Simulation summary

When H_i in Sr2Pt (Pnma) is calculated with r2SCAN, the binding energy for single-H insertion is 0.37 eV, the V(host + one H atom) − V(host) is -7.1 Å^3 and the net cell magnetic moment change ΔM for one added H atom is 0.00 Bohr magnetons.